formula, space group, system, functional, remark, Fermi contact term for ³⁵Cl [MHz], anisotropic ³⁵Cl hyperfine parameter b (A∥ = a + 2b) [MHz]
m-ZrO2, -, "Y–Cl defect pair (Y(Zr)–Cl(O)), charge +1, spin 1/2, on the O site with 3 Zr at a mean 2.09 Å, about C1 symmetry, nucleus: Cl with 2 O at 2.37 to 2.70 Å, 3 Zr at 2.47 to 3.03 Å and 1 Y at 2.74 Å, part of the defect, 2.37 Å from the atom with the most spin", r2SCAN on HSE06 geometries, this charge is never the stable one; the isotropic part lacks core polarization; in a test radical the isotropic part was over 25% off the all-electron value, 67.2, 27.8
alpha-Al2O3, #167, "Y–Cl defect pair (Y(Al)–Cl(O)), charge +2, spin 1/2, about C1 symmetry, nucleus: Cl with 3 Al at 2.15 to 2.25 Å and 1 Y at 2.55 Å, part of the defect, 6.12 Å from the atom with the most spin", DFT-HSE06, the isotropic part lacks core polarization; in a test radical the isotropic part was over 25% off the all-electron value, 0.50, 0.55